{"compound": "hexagonal Nb2VB6", "space_group": "P6/mmm", "system": "(11-26)-oriented surface", "method": "r²SCAN+rVV10", "surface energy per unit area [J m⁻²]": 2.50}